GGA-PBE gives S substituting for I in a sheet of HfNI (1 in 8) (remark: doubtful) a vacuum work function of 5.2 eV.
r2SCAN meta-GGA predicts that CoNiSi$_{4}$ (110) [C2/m] (10.8 Å thick) has a vacuum work function of 5.1 eV.
GGA-PBEsol predicts that Hf$_{2}$TiCN$_{2}$ (11-20) [P3m1] (4.7 Å thick) has a vacuum work function of 3.4 eV.
DFT-LDA gives a (100)-cut slab of AgIn (ca. 7 Å thick, in the ordered crystal's own setting) a vacuum work function of 4.5 eV.